{"compound": "CsNa2TlCl4", "space_group": "#10", "method": "r2SCAN meta-GGA", "lowest optical phonon at the zone centre (negative if imaginary) [cm⁻¹]": 30.09, "mean electronic relative permittivity": 2.857, "long-wavelength refractive index (mean over directions)": 1.690}
{"compound": "Hg3Zn2Se5", "space_group": "#160", "method": "SevenNet-0 (machine-learned potential)", "volume [Å³ per atom]": 27.8}